DFT results

MgIrGe (P4/nmm, tetragonal), (100) surface, 12.2 Å thin film | DFT-PBEsol | density of electronic states g(E) within roughly 0.2 eV on either side of the Fermi level: 0.567 states/eV per atom